DFT results

[DFT-r2SCAN] mercury impurity at the CSL Σ9 (221)[1-10] symmetric tilt boundary in fcc aluminum, one segregated atom for every 0.96 nm² of boundary (remark: this method missed its lab check): energy change on moving the solute from a substitutional site in bulk Al to the most stable segregation site = -0.49 eV